Calculated properties

α-cristobalite SiO₂(101) with a single-silanol density of 4.9 nm⁻², band of the antisymmetric deformation of CH3 bonded to N (mixed with the umbrella of CH3 bonded to N; 8 modes per cell) at the reacting site after the step O-H* + SiMe2(NMe2)2 → O-SiMe(NMe2)2* + CH4, lateral cell size 1.6 nm²
functional: rev-vdW-DF2
remark: such values missed their lab check in r2SCAN+rVV10; the product may have lower forms
intensity-weighted ⟨ν̃_harm⟩: 1449 cm⁻¹

dimerized Si(100) slab (2×1 reconstruction, one terminal H per dimer atom), band of the Si-C stretch of CH2 bonded to C and Si (mixed with the skeletal bend at Si bonded to C, two Cl and Si; one mode per cell) at the reacting site after the step Si-H* + Si(nPr)Cl3 → Si-Si(nPr)Cl2* + HCl, lateral cell size 1.2 nm²
functional: DFT-PBEsol
remark: the product may have lower forms
harm. freq.: 718 cm⁻¹